crystal; space group; theory; theoretical band gap [eV]
AgCsBrCl; P4/nmm, no. 129; HSE06 hybrid DFT; 3.16
LiScB2C2; P-3m1; r2SCAN meta-GGA; 0.00
AlCl3; C2/m; HSE06 hybrid DFT; 6.59
InMg2Li2; R-3m, no. 166; r2SCAN meta-GGA; 0.00
beryllium titanate; C2/m, no. 12; HSE06 hybrid DFT; 3.88
MoO3·H2O; Cmc2_1, no. 36; r2SCAN+rVV10; 2.73
niobium dioxide bromide; Ama2, no. 40; an optimally tuned hybrid with spin-orbit coupling; 3.56
Li2ThI6; P-31m; r2SCAN+rVV10; 3.23
Ba3PtN; Cmcm; DFT (PBEsol); 0.00
PbSc2Se4; Pnma; HSE06 hybrid DFT; 1.99
LuCa2AsO6; R-3, no. 148; G0W0 with spin-orbit coupling; 6.40
LuLi3I6; C2/m, no. 12; HSE06 hybrid DFT; 3.18